DFT results

alpha-divanadium pentoxide, Si dopant on a vanadium site
functional: r2SCAN+rVV10 with HSE06 band edges
(+2/+1) double donor level above the valence band: 1.25 eV
(+2/+1) double donor level below the conduction band: 2.01 eV

Ca₂Cu₂Ir (space group C2/c)
functional: DFT (r2SCAN)
absolute value of eQV_zz/h at the iridium nucleus: 290 MHz
highest Ir NQR frequency: 145 MHz